DFT results

- the aqueous conversion of [Ni(CH3S)(H2O)5]⁺ (octahedral, triplet, ligand bound by 1 thiol S) to [Ni(CH3S)(H2O)4]⁺ (trigonal bipyramidal, triplet, ligand bound by 1 thiol S), balanced by liquid water; ligand, in any protonation state: methanethiolate: LC-ωPBE-D3(BJ)/SMD//B3LYP-D4 with no outer waters (remark: not checked against measurements) ΔG° at 25 °C 9.6 kJ mol⁻¹